Simulation summary

## gaseous AlH(OH)2⁻, doublet, anion of: hydridodihydroxoaluminium
ωB97X-D3(BJ) results
remark: the ion is at best metastable
lowest net Hirshfeld spin on a coordinated OH group: 0.06
maximum Hirshfeld spin population on a single hydroxo ligand: 0.09

## the reaction RhHF5* → RhF5* + H* on Rh(111)
harmonic transition-state theory on RPBE//rev-vdW-DF2 results
log₁₀ of the forward rate constant kf (s⁻¹) at 200 °C: 12.3
log₁₀ of the forward rate constant kf (s⁻¹) at 300 °C: 12.4
log₁₀ of the forward rate constant kf (s⁻¹) at 400 °C: 12.5
log10 of the backward rate constant in site⁻¹ s⁻¹ at 300 °C and unit coverages: 4.4

## clean surface of InGaZnO4 in the amorphous phase, Cl atom (bonded to Ga of the surface) of reacted SiCl4 (split into Cl3Si (on O and Zn) and Cl (on Ga)), coverage 0.86 per nm²
HSE06 ΔSCF on r2SCAN+rVV10 geometries results
remark: its lab check passed, but had no case like this; one small patch, and a learned potential made the glass; other products may be lower
Cl 2p3/2 core-level binding energy (CLBE, from the surface's pre-adsorption vacuum level, aligned to one measured peak): 204.68 eV

## electron-attachment-induced cleavage of vapor-phase BHF2 into neutral BF2 and the atomic hydrogen anion
PBE0-D3(BJ)//ωB97X-D3(BJ) results
remark: not checked against measurements
0 K thermochemical limit for the reaction: 3.85 eV

## the reaction H2O* → OH* + H* on Ru/Si-terminated CsCl-type RuSi(110)
rev-vdW-DF2 results
remark: not checked against measurements
reaction energy for separately adsorbed reactants and products: -0.19 eV

## 0.25 ML O(fcc)/Ir(111)-(2×2), Al atom (bonded to 3 Cl, and to O of the surface) of intact adsorbed AlCl3, coverage 0.98 per nm²
r2SCAN on r2SCAN+rVV10 geometries results
ground-state Bader charge of Al: 2.40 e
final-state partial charge on Al from Bader analysis, including the charge of the core hole: 2.60 e
change in adsorbate Bader electron population from the ground state to the core-hole state (overestimates electron transfer): 0.42

## aqueous [Au(HSO4)(OH)(H2O)2]⁺ ion, square planar, singlet, ligand bound by 1 sulfuryl O, protonated at sulfuryl O; ligand, in any protonation state: sulfate
ωB97M-V/SMD//B3LYP-D4 with no outer waters results
intrinsic atomic orbital (IAO) charge of the Au atom: 1.53 e
intrinsic atomic orbital charge on the hydrogen sulfate ligand: -0.7 e
average intrinsic atomic orbital (IAO) charge per coordinated water molecule: 0.26 e
sum of IAO atomic charges over the OH ligand: -0.36 e
IAO charge on the most positive H: 0.473 e

## zb-GaN:In with In on 41.7% of cation sites, stress-free, one quasi-random Ga28In20N48 cell
r2SCAN meta-GGA results
remark: not checked against measurements
energy difference from the wurtzite phase, E − E_wurtzite: 8.0 meV per formula unit